Computed values

Calculations on GaTaCl8 (P2, No. 3) (on the lattice of InTaCl8) with PBEsol0 yield a calculated minimum direct energy gap of 4.669 eV.